First-principles data

sodium ozonide in P2₁; mBEEF; DOS within ~0.2 eV of EF 1.164 states/eV per atom
HfTiO in P3m1, cell parameters taken from HfZrO; SCAN+rVV10; DOS within ~0.2 eV of EF 0.319 states/eV per atom; mean Fermi velocity ⟨vF⟩ 4.775 10⁵ m/s
Ga₄PBi₃ in R3m; DFT (LDA); DOS within ~0.2 eV of EF 0.119 states/eV per atom
MnPdCuGe₂ in I4̄m2; DFT-PBEsol; DOS within ~0.2 eV of EF 0.345 states/eV per atom; spin polarisation in the vicinity of the Fermi level 1.25 %; maximum spin magnetic moment on a single atom 3.811 μ_B
SnHg₃Se₂Te₂ in Fmm2, cell parameters taken from SnPb₃Se₂Te₂; MGGAC; DOS within ~0.2 eV of EF 0.220 states/eV per atom
CaYZn in I4mm; DFT-PBEsol; DOS within ~0.2 eV of EF 1.117 states/eV per atom; mean Fermi velocity ⟨vF⟩ 2.119 10⁵ m/s; Hill-averaged shear modulus GH 22.91 GPa; Young's modulus (Voigt–Reuss–Hill average) 57.11 GPa; elastic modulus C11 62.46 GPa; elastic modulus C12 26.74 GPa
Z-phase TaCrN, +0.75% biaxial strain parallel to (001); hybrid DFT (HSE06); DOS within ~0.2 eV of EF 0.278 states/eV per atom; ΔE vs. the undeformed cell 3.294 meV per atom; average in-plane stress (tensile positive) 6.315 GPa
SrAg₄In in F4̄3m, cell parameters taken from SrPt₄In; rSCAN; DOS within ~0.2 eV of EF 0.408 states/eV per atom